formula, space group, system, method, remark, result
isolated system of one neutral beryllium atom and one neutral yttrium atom, -, "lowest potential curve found, separated-atom asymptote set to zero", scalar-relativistic MP2, not checked against measurements, V(r = 0.1 Å) 10731.6 eV; V(r = 0.125 Å) 7411.7 eV; V(r = 0.15 Å) 5354.9 eV; V(r = 0.2 Å) 3101.1 eV; V(r = 0.25 Å) 2003.2 eV; V(r = 0.3 Å) 1385.6 eV
an adlayer of OH on Si-terminated CoSi2(111), -, 1.12 nm² cell, optB88-vdW//rev-vdW-DF2, not checked against measurements; the surface itself rearranges; lies above a mixture of thinner and denser layers in rev-vdW-DF2, "E_form per adsorbate (mean, 11.7 nm⁻², reference states H₂O(g), H₂(g)) -1.12 eV"
"gaseous GaC9H21S3, the monomer of Ga2(C3H7S)6 (C3H7S has SMILES CC(C)[S-])", -, "from the crystal with space group P-1, 1 formula unit per primitive cell, hypothetical packing copied from the Al analogue, an ordered model of a disordered crystal", rev-vdW-DF2, -, total dipole moment μ_tot 0.02 D
Ag on Se's site in free-standing monolayer 2H-MoSe2, -, -, DFT-HSE06, such values missed their lab check, trap level Et − Ev (+/0) 0.62 eV; trap depth Ec − Et (+/0) 1.36 eV; vacuum-aligned ε(+1/0) -5.10 eV; trap level Et − Ev (0/-) 1.44 eV; trap depth Ec − Et (0/-) 0.54 eV; vacuum-aligned ε(0/-1) -4.28 eV
amorphous SiO₂ surface at a coverage of 4.1 OH per nm², -, "C atom (in C3H8HfN; bonded to 3 H and N) of the adsorbed product of the step O-H* + (O)2Hf(NEtMe)2* → (O)3Hf(NEtMe)* + HNEtMe (earlier: Hf(NEtMe)4 binds at O-H and loses NEtMe as HNEtMe, then the grafted group loses NEtMe as HNEtMe to another O-H), θ = 0.69 nm⁻²", r²SCAN ΔSCF on r²SCAN+rVV10 geometries, "not checked against measurements; one small patch, and a learned potential made the glass; the surface is metastable, as it has a lower form; the product may have lower forms", C 1s core-level shift relative to C bonded to 3 H and one N in gas-phase Hf(NEtMe)4 0.59 eV; initial-state C 1s CLS (ref. C bound to 3 H and N in TEMAH gas) 0.86 eV; final-state contribution to the C 1s core-level shift relative to C bonded to 3 H and N in gas-phase Hf(NEtMe)4 -0.27 eV
N2 O1 Si2, Cmc2₁, "vacancy on the nitrogen sublattice, charge +2, spin 1/2, about C1 symmetry, nucleus: Si with 1 O at 1.67 Å and 3 N at 1.71 to 1.72 Å, 5.17 Å from the atom with the most spin", DD-PBE0 on HSE06 geometries, this charge is never the stable one; the isotropic part lacks core polarization, isotropic part of the ²⁹Si hyperfine tensor -9.74 MHz; anisotropic part b of the silicon-29 hyperfine interaction (where A∥ = a + 2b) -1.24 MHz
sublimation 1/2 Ga2(C2H7N2)2H4(s) → GaC2H9N2(g) (C2H7N2 has SMILES CN(C)[NH-]), -, "molecular crystal, space group Cc, 2 formula units per primitive cell", PBE0-D4//rev-vdW-DF2, the same calculation in rev-vdW-DF2 missed its lab check on differences between like compounds, sublimation energy at 0 K without ZPE 149.3 kJ/mol; enthalpy of sublimation at 298 K 141.9 kJ/mol
amorphous-phase Ga₂O₃, -, "O atom (bonded to 3 Ga; 2.70 Å from the defect) at interstitial H (charge -1; as H on metal; nearest metals Ga at 1.5 Å, Ga at 2.7 Å, Ga at 2.9 Å, Ga at 3.1 Å and Ga at 3.4 Å)", DFT-r2SCAN, such values missed their lab check; a learned potential made the glass; usually not the lowest form at this charge, ¹⁷O quadrupole coupling C_Q (eQV_zz/h) 3.95 MHz; asymmetry parameter η of the electric field gradient tensor 0.85
aqueous [Zn(NH3)2(H2O)4]²⁺, -, "octahedral, singlet", ωB97M-V/SMD//B3LYP-D4 with no outer waters, -, highest occupied molecular orbital (HOMO) energy -11.000 eV; ε_LUMO (orbital may be diffuse) 0.437 eV; continuum solvation free energy ΔG_solv -857.1 kJ/mol; electric dipole moment μ (centre-of-mass origin) 4.73 D
dissociation of adsorbed CH₃N into CH₃* and N* on Al-terminated Al₃Ta(110), -, -, r²SCAN+rVV10//rev-vdW-DF2, the same calculation in rev-vdW-DF2 missed its lab check, reaction barrier measured from the adsorbed reactant 2.22 eV
unsupported (011) nanosheet comprising 8 cationic layers of orthorhombic Pca21-HfO₂, -, "Ps along c, 1×2 surface mesh, O²⁻ added to and removed from the positive and negative faces respectively, 1 each per 74 Å² cell", r²SCAN+rVV10, not checked against measurements; the k-mesh can miss a band edge, electron affinity from the bulk CBM at the positive polar surface 1.42 eV; Eea relative to the bulk conduction-band edge (negatively polarised face) 1.64 eV
antipolar orthorhombic (Pbca) Hf0.5Zr0.5O2 with La on 6.25% of the cation sites and compensating vacancies on 1.56% of the O sites, -, "stress-free, one quasi-random Hf15Zr15La2O63 cell", DFT (LDA), not checked against measurements, "energy difference from the polar Pca2_1 phase, E − E(Pca2_1) -9.2 meV per formula unit"